Simulation summary

We ran PBEsol on RuCo2Si6 (P-3m1, No. 164) and found that its lattice parameter a is 3.775 Å, its lattice parameter c is 9.647 Å, its density is 5.405 g/cm3, its mean nearest-neighbour distance is 2.288 Å, its shortest Ru nearest-neighbour distance is 2.424 Å and its longest Ru bond length in the first coordination shell is 2.517 Å. When ordered Hf0.75Zr0.25N (Cmmm, No. 65) (-0.75% biaxial strain in the (001) plane) is calculated with PBEsol, the lattice parameter a is 6.326 Å, the unit-cell edge length b is 8.948 Å, the lattice parameter c is 3.204 Å, the density is 12.50 g/cm3, the mean nearest-neighbour distance is 2.226 Å and the shortest N nearest-neighbour distance is 2.208 Å. When PdCo (R-3m, No. 166) is calculated with PBEsol (remark: not the ground state), the lattice parameter a is 2.644 Å, the lattice parameter c is 12.62 Å, the density is 10.78 g/cm3, the mean nearest-neighbour distance is 2.600 Å, the shortest Co nearest-neighbour distance is 2.600 Å and the longest Co bond length in the first coordination shell is 2.644 Å. Measurements on YNbO4 (C2/c) at ambient pressure find a density of 5.52 g/cm³. When yttrium niobate (P-4m2, No. 115) (at 5 GPa) is calculated with r²SCAN, the lattice parameter a is 3.547 Å, the lattice parameter c is 5.324 Å, the density is 6.093 g/cm3, the mean nearest-neighbour distance is 2.090 Å and the minimum distance from Nb to any other atom is 2.015 Å. We ran PBEsol on Ga4AlBN6 (P3m1, No. 156) and found that its lattice parameter a is 3.086 Å, its lattice parameter c is 15.03 Å, its density is 5.366 g/cm3 and its mean nearest-neighbour distance is 1.834 Å. When a sheet of Y2C2IBr (+1% uniaxial strain along a shortest lattice vector) is calculated with PBE, the lattice parameter a is 3.884 Å, the unit-cell edge length b is 7.159 Å, the mean nearest-neighbour distance is 2.221 Å, the thickness between the outermost atoms is 6.785 Å, the shortest Br nearest-neighbour distance is 2.905 Å and the longest Br bond length in the first coordination shell is 3.090 Å. When YHfCoNi (Pmc2_1, No. 26) (+2.4% uniaxial strain along [100]) is calculated with PBE, the lattice parameter a is 4.326 Å, the unit-cell edge length b is 5.094 Å, the lattice parameter c is 6.478 Å, the density is 8.957 g/cm3, the mean nearest-neighbour distance is 2.630 Å and the shortest Ni nearest-neighbour distance is 2.615 Å. When NaBi (NaBi type, P4/mmm) at ambient pressure is measured, a = 3.47, c = 4.81 Å. When NaBi (P4/mmm) at ambient pressure is measured, the density is 6.65 g/cm³ (X-ray). When CuAu-type NaBi (at 1 GPa) is calculated with PBEsol, the lattice parameter a is 3.374 Å, the lattice parameter c is 4.740 Å, the density is 7.139 g/cm3, the mean nearest-neighbour distance is 3.363 Å, the shortest Na nearest-neighbour distance is 3.363 Å and the longest Na bond length in the first coordination shell is 3.374 Å. We ran PBE on Fe4Ni (C2/m) (-1.5% biaxial strain in the (100) plane) and found that its lattice parameter a is 8.438 Å, its unit-cell edge length b is 2.434 Å, its lattice parameter c is 6.165 Å, its density is 8.220 g/cm3, its mean nearest-neighbour distance is 2.431 Å and its shortest Fe nearest-neighbour distance is 2.426 Å. When Li4CaN2 (I41/amd) (-1.2% biaxial strain in the (001) plane) is calculated with PBEsol, the lattice parameter a is 3.694 Å, the lattice parameter c is 25.46 Å, the density is 1.833 g/cm3, the mean nearest-neighbour distance is 2.007 Å, the shortest Li nearest-neighbour distance is 1.848 Å and the longest Li bond length in the first coordination shell is 2.157 Å. When titanium orthosilicate (P-6m2, No. 187) is calculated with PBE, the lattice parameter a is 5.629 Å, the lattice parameter c is 9.142 Å, the density is 1.853 g/cm3 and the mean nearest-neighbour distance is 1.674 Å. We ran PBEsol on a sheet of InS and found that its lattice parameter a is 3.842 Å, its mean nearest-neighbour distance is 2.517 Å, its thickness between the outermost atoms is 5.157 Å, its shortest In nearest-neighbour distance is 2.517 Å and its longest In bond length in the first coordination shell is 2.778 Å.